Computed values

According to DFT-PBEsol, IrCo2Al3 (Cmmm) has a lowest q = 0 optical phonon frequency ν_opt (minus sign if imaginary) of 129.9 cm-1, an electron-phonon coupling constant λ of 0.083 and an electronic mean free path ℓ at 300 K of 55.50 nm.

At the GFN1-xTB (tight binding) level, Se₃Zr (P2₁/m) ((001) biaxial strain, ε = -3%) shows a lowest q = 0 optical phonon frequency ν_opt (minus sign if imaginary) of 54.66 cm-1.

At the PET-MAD-S 1.6 (machine-learned potential) level, CaO₈PdV₂ (P3̄) shows a lowest q = 0 optical phonon frequency ν_opt (minus sign if imaginary) of -30.68 cm-1.

According to hybrid DFT (HSE06), CoIrMoW (Pmmm) (lattice parameters set to WMoIrPt values) has a lowest q = 0 optical phonon frequency ν_opt (minus sign if imaginary) of 94.11 cm-1.

According to CHGNet 0.3.0 (machine-learned potential), As₂W (C2/m) ((001) biaxial strain, ε = -1%) has a lowest q = 0 optical phonon frequency ν_opt (minus sign if imaginary) of 60.56 cm-1.

At the SevenNet-l3i5 (machine-learned potential) level, AgBaIn₂Zn (I4mm) shows a lowest q = 0 optical phonon frequency ν_opt (minus sign if imaginary) of 53.48 cm-1.

According to PET-MAD-S 1.6 (machine-learned potential), HfS₂ (Pbca) has a lowest q = 0 optical phonon frequency ν_opt (minus sign if imaginary) of 57.31 cm-1.

At the DFT-PBEsol level, HfNScZr₂ (P4/mmm) shows a lowest q = 0 optical phonon frequency ν_opt (minus sign if imaginary) of 128.4 cm-1.

According to DFT-PBEsol, Co3Si (P63/mmc) (+2.4% uniaxial strain along [0001]) has a lowest q = 0 optical phonon frequency ν_opt (minus sign if imaginary) of 62.22 cm-1.

According to MACE-MPA-0 (machine-learned potential), AuYZr₂ (P4mm) has a lowest q = 0 optical phonon frequency ν_opt (minus sign if imaginary) of 72.67 cm-1.

According to PET-MAD-S 1.6 (machine-learned potential), ordered Hg₀.₅Zn₀.₅Se (Cm) (under 1 GPa pressure) has a lowest q = 0 optical phonon frequency ν_opt (minus sign if imaginary) of 18.87 cm-1.

According to r2SCAN+D4, pyroxene-type BiGaO₃ (under uniaxial strain of -1.2% in the [001] direction) has a lowest q = 0 optical phonon frequency ν_opt (minus sign if imaginary) of 29.95 cm-1, a mean high-frequency relative permittivity of 4.814 and a polarization-averaged long-wavelength refractive index of 2.194.

At the MACE-MPA-0 (machine-learned potential) level, CrCu2Pd (P4/mmm) (on the lattice of CrPt2Pd) shows a lowest q = 0 optical phonon frequency ν_opt (minus sign if imaginary) of 105.6 cm-1.

At the HISS level, Ag₂CdI₄ (I4̄2m) ((100) biaxial strain, ε = +2.4%) shows a lowest q = 0 optical phonon frequency ν_opt (minus sign if imaginary) of 28.35 cm-1.

At the PET-OMat-S (machine-learned potential) level, MgNi₃S₄ (P4̄3m) (sheared by +3% between the [001] and [110] axes) shows a lowest q = 0 optical phonon frequency ν_opt (minus sign if imaginary) of 89.39 cm-1.

At the DFT-PBEsol level, Ca₂GeO₄ (Fddd) shows a lowest q = 0 optical phonon frequency ν_opt (minus sign if imaginary) of 96.92 cm-1, a mean high-frequency relative permittivity of 3.369, a lattice thermal conductivity (κ_xx + κ_yy + κ_zz)/3 at 300 K of 6.756 W m⁻¹ K⁻¹, an average κ_L at 300 K (isotopically pure) of 6.814 W m⁻¹ K⁻¹ and a polarization-averaged long-wavelength refractive index of 1.835. In the lab, Ca2GeO4 (cunyite, Pnma) shows a thermal conductivity of 0.03 W/(cm K) (298 K, Cr4+-doped laser crystal).

At the DFT-PBEsol level, LaNiGe2 (R-3m) shows a lowest q = 0 optical phonon frequency ν_opt (minus sign if imaginary) of 126.4 cm-1, a phonon-induced electrical resistivity parallel to the basal plane at 300 K of 17.24 micro-ohm cm, a phonon-limited electrical resistivity ρ_c at 300 K of 19.58 micro-ohm cm, an electron-phonon coupling constant λ of 0.218 and an electronic mean free path ℓ at 300 K of 11.59 nm.

At the DFT (r2SCAN) level, ordered ZnSn₀.₅Si₀.₅N₂ (I4̄) shows a lowest q = 0 optical phonon frequency ν_opt (minus sign if imaginary) of 162.1 cm-1, a lattice thermal conductivity (κ_xx + κ_yy + κ_zz)/3 at 300 K of 40.53 W m⁻¹ K⁻¹, a phonon thermal conductivity κ_ph in the plane normal to c at 300 K of 40.47 W m⁻¹ K⁻¹, a c-axis phonon thermal conductivity κ_ph at T = 300 K of 40.64 W m⁻¹ K⁻¹ and an average κ_L at 300 K (isotopically pure) of 44.45 W m⁻¹ K⁻¹.

According to DFT-PBEsol, NaHBrI (Pm) has a lowest q = 0 optical phonon frequency ν_opt (minus sign if imaginary) of 40.00 cm-1, a mean high-frequency relative permittivity of 3.271 and a polarization-averaged long-wavelength refractive index of 1.809.

At the hybrid DFT (HSE06) level, AgAu₄Ni (P4/mmm) shows a lowest q = 0 optical phonon frequency ν_opt (minus sign if imaginary) of 51.93 cm-1.

According to PET-OMat-S+D3(BJ) (machine-learned potential), HfI₂Se₂ (C2/m) has a lowest q = 0 optical phonon frequency ν_opt (minus sign if imaginary) of 47.41 cm-1.

At the PET-OMat-S (machine-learned potential) level, C₃Si₂W (Imm2) (under uniaxial strain of +0.75% in the [001] direction) shows a lowest q = 0 optical phonon frequency ν_opt (minus sign if imaginary) of 147.0 cm-1.

According to DFT (r2SCAN), ordered Ba₀.₇₅Ca₀.₂₅ (Cmmm) has a lowest q = 0 optical phonon frequency ν_opt (minus sign if imaginary) of 23.55 cm-1, an electron-phonon coupling constant λ of 0.242 and an electronic mean free path ℓ at 300 K of 8.582 nm.

At the hybrid DFT (HSE06) level, MoSi2-type AlAu2 (I4/mmm) shows a lowest q = 0 optical phonon frequency ν_opt (minus sign if imaginary) of 85.52 cm-1.

According to hybrid DFT (HSE06), InSbSn (F4̄3m) (lattice parameters set to InSnBi values) has a lowest q = 0 optical phonon frequency ν_opt (minus sign if imaginary) of 66.30 cm-1.

At the MACE-MPA-0+D3(BJ) (machine-learned potential) level, 2-MnP₄ ((010) biaxial strain, ε = +1%) shows a lowest q = 0 optical phonon frequency ν_opt (minus sign if imaginary) of 97.71 cm-1.

According to DFT-PBEsol, B₂CoMo₂ (Immm) ((001) biaxial strain, ε = +1%) has a lowest q = 0 optical phonon frequency ν_opt (minus sign if imaginary) of 215.9 cm-1.

At the DFT-PBEsol level, LaSc₂Si₃ (P4/mmm) shows a lowest q = 0 optical phonon frequency ν_opt (minus sign if imaginary) of 46.17 cm-1.

At the rVV10 level, Ga₂InSeTe₂ (Cm) ((001) biaxial strain, ε = +1.5%) shows a lowest q = 0 optical phonon frequency ν_opt (minus sign if imaginary) of 32.48 cm-1.

According to PET-OMAD-S (machine-learned potential), AgCuSr₂ (P4/mmm) has a lowest q = 0 optical phonon frequency ν_opt (minus sign if imaginary) of 69.52 cm-1.

According to SevenNet-0 (machine-learned potential), ordered Zn₀.₅Cd₀.₅Se₀.₂₅S₀.₇₅ (P1) has a lowest q = 0 optical phonon frequency ν_opt (minus sign if imaginary) of 41.77 cm-1.

According to PET-MAD-S 1.6+D3(BJ) (machine-learned potential), BaFTe₂Y (P4/mmm) has a lowest q = 0 optical phonon frequency ν_opt (minus sign if imaginary) of 40.54 cm-1, a lattice thermal conductivity (κ_xx + κ_yy + κ_zz)/3 at 300 K of 4.238 W m⁻¹ K⁻¹, a phonon thermal conductivity κ_ph in the plane normal to c at 300 K of 3.017 W m⁻¹ K⁻¹, a c-axis phonon thermal conductivity κ_ph at T = 300 K of 6.680 W m⁻¹ K⁻¹ and an average κ_L at 300 K (isotopically pure) of 4.260 W m⁻¹ K⁻¹.